Simulation summary

AuMn in Pm-3m, lattice parameters set to VMn values / PBEsol / mean distance to the nearest neighbour: 2.457 Å / mean distance from the Au site to its 8 nearest neighbours: 2.457 Å
MoTe4W, 2D slab, in-plane strain: +1%, biaxial / PBEsol / mean distance to the nearest neighbour: 2.714 Å / height between the outermost atoms: 3.590 Å / shortest distance from Te to its first shell of neighbours: 2.713 Å / longest distance from Te to its first shell of neighbours: 2.718 Å
N4NbZr3 in Cmmm, sheared by +3.38% between the [001] and [010] axes / PBEsol / mean distance to the nearest neighbour: 2.248 Å / shortest distance from N to its first shell of neighbours: 2.243 Å / longest distance from N to its first shell of neighbours: 2.265 Å
B2NAs in P-6m2, on the lattice of B2NP / r2SCAN+rVV10 / mean distance to the nearest neighbour: 1.679 Å / mean distance from the As site to its 3 nearest neighbours: 1.679 Å
BaBr2F2Sr in R-3m, lattice parameters set to BaSrF2Cl2 values / PBEsol / mean distance to the nearest neighbour: 2.790 Å / mean distance from the Br site to its 7 nearest neighbours: 3.148 Å
Ag6SbSn in Pmm2, +3% (001) biaxial strain, out-of-plane dimension fixed / PBEsol / mean distance to the nearest neighbour: 2.957 Å / shortest distance from Ag to its first shell of neighbours: 2.937 Å / longest distance from Ag to its first shell of neighbours: 3.116 Å
C2GeTi4Zn in P-6m2, +2% (10-10) biaxial strain, out-of-plane dimension fixed / PBE / mean distance to the nearest neighbour: 2.306 Å / shortest distance from C to its first shell of neighbours: 2.110 Å / longest distance from C to its first shell of neighbours: 2.144 Å
CeCu9Mg2 in P6_3/mmc, -3% (11-20) biaxial strain, out-of-plane dimension fixed / LDA / mean distance to the nearest neighbour: 2.437 Å / shortest distance from Ce to its first shell of neighbours: 2.753 Å / longest distance from Ce to its first shell of neighbours: 3.330 Å